compound, space group, system, method, remark, result
reaction Rh(Cp)* + H* → Rh* + CpH* on Rh(100), -, -, rev-vdW-DF2, "this method missed its lab check; only an estimate, as no saddle converged", reaction barrier referenced to the separately adsorbed reactants 1.54 eV
hydrogenated amorphous silicon-carbon alloy (a-SiC:H) with 42 at.% H (model composition Si₄₀C₄₄H₆₀), -, "reaction Si-H + HBr → Si-Br + H2 of one molecule with one Si-H bond, at one 1.5 Å bond picked for a low transition state, with the attacked Si bonded to 1 H and 3 C, and the leaving H to 1 Si, in the product", r2SCAN+rVV10, the glass is a bond-switching model, Si(attacked)–Br(molecule) distance 2.29 Å
reaction Ru(cymene)(chd)* → Ru(cymene)* + chd* on Ru(0001) precovered with 5.7 CO per nm², -, "1.59 nm² cell, chd: 1,3-cyclohexadiene, cymene: p-cymene", optB88-vdW//rev-vdW-DF2, "the same calculation in rev-vdW-DF2 missed its lab check on clean surfaces' barriers; the barrier may be too high, as the path starts above the reactants' lowest state; the path may rise further; only an estimate, as no saddle converged", activation barrier relative to the adsorbed reactant 1.67 eV
polar Pca2_1 HfO₂(001) slab between the (110) faces of two molybdenum electrodes shorted together, -, "8 cation planes thick, bcc Mo strained to fit the film, abrupt single-domain model, polarization counted from cubic fluorite, with 1/2 N added for each outermost cation at its top interface, polarized away from the top interface", LDA on r2SCAN+rVV10 geometries, not checked against measurements; includes any change in the interface's reconstruction, "uncorrected E_form relative to the stoichiometric interface, with the nitrogen chemical potential set by N₂ at 0 K -2.30 eV per N added"
GaN, -, "(S_N + Hᵢ) complex, overall spin moment 0 μB when the defect charge is +2, 1 μB when it is +1", HSE06 + one-dimensional multiphonon theory, "one charge is never the lowest (negative U); the pair isn't bound at some charges; from an extrapolated curve; near or past the s-wave limit, so it only shows fast capture; such values missed their lab check badly, and real capture can be far faster", "electron trapping cross-section at room temperature, direct multiphonon mechanism, trap charge +2 before capture 7.9e-14 cm²; electron trapping cross-section at 450 K, direct multiphonon mechanism, trap charge +2 before capture 1.3e-13 cm²; direct multiphonon rate coefficient for electron capture at room temperature into the defect with initial charge q = +2 2.1e-06 cm³/s; Ea of the electron capture cross section around 300 K, defect initially in charge state +2 0.04 eV"
H-passivated GaN(0001̄), -, "neutral S atom on N's site, three out of four top-layer atoms carry H, 1.05 nm² simulation cell", r2SCAN+rVV10, its electronic state is in doubt; the polar slab has an unscreened field, "Bader charge of the S atom (in the top atomic layer (a threefold site)) -1.03 e; net atomic charge of S from Bader analysis, fifth atomic layer -1.06 e"
gas-phase formation of HfH₂I₂ and AlH₂I from HfHI₃ and AlH₃ via ligand exchange, -, -, collision-limit rate theory on ωB97M-V//ωB97X-D3(BJ), "not checked against measurements; no saddle was found, and the real rate may be far lower; the pair may be trapped as a complex", log10 of an upper limit on the rate constant (cm³ molecule⁻¹ s⁻¹) at 100 °C in the high-pressure limit -14.2; log10 of an upper limit on the rate constant (cm³ molecule⁻¹ s⁻¹) at 200 °C in the high-pressure limit -12.8; log10 of an upper limit on the rate constant (cm³ molecule⁻¹ s⁻¹) at 300 °C in the high-pressure limit -11.9; log10 of an upper limit on the rate constant (cm³ molecule⁻¹ s⁻¹) at 400 °C in the high-pressure limit -11.2
AlRh, "Pm3̄m, cubic", "Zr_Rh, Δμi ≤ 0 and vacancy E_f ≥ 0 as the only bounds on the rich limits, no limits from other compounds", r2SCAN, not checked against measurements; may not be converged with the cell's size, "solution energy of Zr under Rh-rich conditions, relative to bulk Zr 3.24 eV; solution energy of Zr under Al-rich conditions, relative to bulk Zr 1.46 eV"